First-principles data

| Formula | System | Functional | Remark | Result |
|---|---|---|---|---|
| an O vacancy in amorphous In-Ga-Zn oxide (In:Ga:Zn = 3:2:1) | 174-atom sample no. 6, Fermi level at the conduction band minimum, against ½O2 | HSE06 | a learned potential made the glass; not checked against measurements | E_f + Em (lowest formation energy, long-range migration barrier), q = +2 3.35 eV |
| H_i in a-In-Ga-O (In:Ga = 1:5) | sample #3 (180 atoms), Fermi level at the CBM, relative to ½H₂ | DD-PBE0 | a learned potential made the glass; the activation energy is too high, to judge by measurements; the highest saddle's energy is only estimated | E_f + Em (lowest formation energy, long-range migration barrier), q = +1 1.22 eV |
| H at an interstitial site in amorphous In-Ga-Zn oxide (In:Ga:Zn = 10:1:1 at. ratio) | sample #3 (177 atoms), Fermi level at the CBM, relative to ½H₂ | HSE06 | a learned potential made the glass; the activation energy is too high, to judge by measurements | E_f + Em (lowest formation energy, long-range migration barrier), q = +1 -0.29 eV |
| H at an interstitial site in amorphous In-Ga-Zn oxide (In:Ga:Zn = 2:1:2 at. ratio) | sample #3 (161 atoms), Fermi level at the CBM, relative to ½H₂ | HISS | a learned potential made the glass; the activation energy is too high, to judge by measurements | E_f + Em (lowest formation energy, long-range migration barrier), q = +1 0.30 eV |
| H_i in a-InGaZnO₄ | sample #8 (168 atoms), Fermi level at the CBM, relative to ½H₂ | DD-PBE0 | a learned potential made the glass; the activation energy is too high, to judge by measurements; corrected for the glass's own relaxation | E_f + Em (lowest formation energy, long-range migration barrier), q = +1 0.80 eV |
| an O vacancy in amorphous In-Zn oxide (In:Zn = 1:2) | 156-atom sample no. 5, Fermi level at the conduction band minimum, against ½O2 | HSE06 | a learned potential made the glass; not checked against measurements; the highest saddle's energy is only estimated | E_f + Em (lowest formation energy, long-range migration barrier), q = +2 3.06 eV |
| H_i in a-In-Zn-O (In:Zn = 1:3) | sample #3 (153 atoms), Fermi level at the CBM, relative to ½H₂ | HSE06 | a learned potential made the glass; the activation energy is too high, to judge by measurements | E_f + Em (lowest formation energy, long-range migration barrier), q = +1 -0.14 eV |
| oxygen vacancy (V_O) in amorphous gallium zinc oxide with Ga:Zn = 1:5 | sample #6 (150 atoms), Fermi level at the CBM, relative to ½O₂ | HSE06 (relaxed in HSE06) | a learned potential made the glass; not checked against measurements; corrected for the glass's own relaxation | E_f + Em (lowest formation energy, long-range migration barrier), q = +2 3.92 eV |
| O-site vacancy in amorphous quaternary In–Ga–Zn–O, In:Ga:Zn = 3:1:2 | sample #4 (168 atoms), Fermi level at the CBM, relative to ½O₂ | HISS | a learned potential made the glass; not checked against measurements; corrected for the glass's own relaxation | E_f + Em (lowest formation energy, long-range migration barrier), q = +2 4.04 eV |
| H at an interstitial site in amorphous In-Ga-Zn oxide (In:Ga:Zn = 5:1:3 at. ratio) | sample #4 (168 atoms), Fermi level at the CBM, relative to ½H₂ | HSE06 (relaxed in HSE06) | a learned potential made the glass; the activation energy is too high, to judge by measurements | E_f + Em (lowest formation energy, long-range migration barrier), q = +1 0.13 eV |
| oxygen vacancy (V_O) in a-In₂O₃ | sample #3 (180 atoms), Fermi level at the CBM, relative to ½O₂ | HSE06 (relaxed in HSE06) | a learned potential made the glass; not checked against measurements | E_f + Em (lowest formation energy, long-range migration barrier), q = +2 2.45 eV |
| oxygen vacancy (V_O) in amorphous gallium zinc oxide with Ga:Zn = 2:1 | sample #7 (168 atoms), Fermi level at the CBM, relative to ½O₂ | HISS | a learned potential made the glass; not checked against measurements; the highest saddle's energy is only estimated; corrected for the glass's own relaxation | E_f + Em (lowest formation energy, long-range migration barrier), q = +2 5.83 eV |
| oxygen vacancy (V_O) in amorphous indium gallium oxide with In:Ga = 3:1 | mean over samples, Fermi level at the conduction band minimum, against ½O₂ | r2SCAN | a learned potential made the glass; not checked against measurements | E_f + Em (lowest formation energy, long-range migration barrier), q = +2 2.61 eV |
| oxygen vacancy (V_O) in amorphous indium gallium oxide with In:Ga = 1:1 | sample #6 (180 atoms), Fermi level at the CBM, relative to ½O₂ | r2SCAN | a learned potential made the glass; not checked against measurements | E_f + Em (lowest formation energy, long-range migration barrier), q = +2 3.25 eV |
| H at an interstitial site in amorphous In-Ga-Zn oxide (In:Ga:Zn = 1:2:1 at. ratio) | sample #8 (171 atoms), Fermi level at the CBM, relative to ½H₂ | HISS | a learned potential made the glass; the activation energy is too high, to judge by measurements; the highest saddle's energy is only estimated | E_f + Em (lowest formation energy, long-range migration barrier), q = +1 0.99 eV |
| O-site vacancy in amorphous quaternary In–Ga–Zn–O, In:Ga:Zn = 5:1:6 | sample #5 (162 atoms), Fermi level at the CBM, relative to ½O₂ | HISS | a learned potential made the glass; not checked against measurements | E_f + Em (lowest formation energy, long-range migration barrier), q = +2 4.26 eV |
| interstitial H in amorphous In-Zn oxide (In:Zn = 1:5) | 150-atom sample no. 1, Fermi level at the conduction band minimum, against ½H2 | HSE06 | a learned potential made the glass; the activation energy is too high, to judge by measurements | E_f + Em (lowest formation energy, long-range migration barrier), q = +1 0.13 eV |
| O-site vacancy in amorphous quaternary In–Ga–Zn–O, In:Ga:Zn = 3:1:1 | sample #6 (168 atoms), Fermi level at the CBM, relative to ½O₂ | HSE06 (relaxed in HSE06) | a learned potential made the glass; not checked against measurements | E_f + Em (lowest formation energy, long-range migration barrier), q = +2 3.44 eV |
| H at an interstitial site in amorphous In-Ga-Zn oxide (In:Ga:Zn = 1:1:2 at. ratio) | sample #3 (162 atoms), Fermi level at the CBM, relative to ½H₂ | HSE06 (relaxed in HSE06) | a learned potential made the glass; the activation energy is too high, to judge by measurements | E_f + Em (lowest formation energy, long-range migration barrier), q = +1 0.20 eV |
| an O vacancy in amorphous In-Ga-Zn oxide (In:Ga:Zn = 2:3:1) | 174-atom sample no. 3, Fermi level at the conduction band minimum, against ½O2 | HSE06 | a learned potential made the glass; not checked against measurements | E_f + Em (lowest formation energy, long-range migration barrier), q = +2 3.71 eV |
| oxygen vacancy (V_O) in amorphous indium gallium oxide with In:Ga = 2:1 | sample #7 (180 atoms), Fermi level at the CBM, relative to ½O₂ | r2SCAN | a learned potential made the glass; not checked against measurements; corrected for the glass's own relaxation | E_f + Em (lowest formation energy, long-range migration barrier), q = +2 2.61 eV |
| O-site vacancy in amorphous quaternary In–Ga–Zn–O, In:Ga:Zn = 2:1:3 | sample #5 (162 atoms), Fermi level at the CBM, relative to ½O₂ | HSE06 | a learned potential made the glass; not checked against measurements | E_f + Em (lowest formation energy, long-range migration barrier), q = +2 3.10 eV |
| O-site vacancy in amorphous quaternary In–Ga–Zn–O, In:Ga:Zn = 1:3:2 | mean over samples, Fermi level at the conduction band minimum, against ½O₂ | r2SCAN | a learned potential made the glass; not checked against measurements | E_f + Em (lowest formation energy, long-range migration barrier), q = +2 4.09 eV |
| H_i in a-Ga-Zn-O (Ga:Zn = 1:1) | sample #2 (162 atoms), Fermi level at the CBM, relative to ½H₂ | r2SCAN | a learned potential made the glass; the activation energy is too high, to judge by measurements | E_f + Em (lowest formation energy, long-range migration barrier), q = +1 0.61 eV |
| O-site vacancy in amorphous quaternary In–Ga–Zn–O, In:Ga:Zn = 4:1:1 | sample #2 (174 atoms), Fermi level at the CBM, relative to ½O₂ | HISS | a learned potential made the glass; not checked against measurements; corrected for the glass's own relaxation | E_f + Em (lowest formation energy, long-range migration barrier), q = +2 4.29 eV |
| oxygen vacancy (V_O) in amorphous indium zinc oxide with In:Zn = 2:1 | sample #2 (168 atoms), Fermi level at the CBM, relative to ½O₂ | HSE06 (relaxed in HSE06) | a learned potential made the glass; not checked against measurements | E_f + Em (lowest formation energy, long-range migration barrier), q = +2 2.27 eV |
| oxygen vacancy (V_O) in a-Ga₂O₃ | sample #5 (180 atoms), Fermi level at the CBM, relative to ½O₂ | DD-PBE0 | a learned potential made the glass; not checked against measurements | E_f + Em (lowest formation energy, long-range migration barrier), q = +2 6.43 eV |
| O-site vacancy in amorphous quaternary In–Ga–Zn–O, In:Ga:Zn = 1:3:6 | sample #6 (154 atoms), Fermi level at the CBM, relative to ½O₂ | HSE06 (relaxed in HSE06) | a learned potential made the glass; not checked against measurements; corrected for the glass's own relaxation | E_f + Em (lowest formation energy, long-range migration barrier), q = +2 3.74 eV |
| oxygen vacancy (V_O) in amorphous gallium zinc oxide with Ga:Zn = 5:1 | sample #1 (174 atoms), Fermi level at the CBM, relative to ½O₂ | r2SCAN | a learned potential made the glass; not checked against measurements; corrected for the glass's own relaxation; a lower path may be missing | E_f + Em (lowest formation energy, long-range migration barrier), q = +2 4.86 eV |
| an O vacancy in amorphous In-Ga-Zn oxide (In:Ga:Zn = 1:1:4) | mean over samples, Fermi level at the conduction band minimum, against ½O2 | HSE06 (relaxed in HSE06) | a learned potential made the glass; not checked against measurements | E_f + Em (lowest formation energy, long-range migration barrier), q = +2 3.84 eV |
| H at an interstitial site in amorphous In-Ga-Zn oxide (In:Ga:Zn = 1:4:1 at. ratio) | mean over samples, Fermi level at the conduction band minimum, against ½H₂ | DD-PBE0 | a learned potential made the glass; the activation energy is too high, to judge by measurements | E_f + Em (lowest formation energy, long-range migration barrier), q = +1 1.25 eV |
| oxygen vacancy (V_O) in amorphous indium zinc oxide with In:Zn = 1:1 | sample #7 (162 atoms), Fermi level at the CBM, relative to ½O₂ | HISS | a learned potential made the glass; not checked against measurements; corrected for the glass's own relaxation | E_f + Em (lowest formation energy, long-range migration barrier), q = +2 3.82 eV |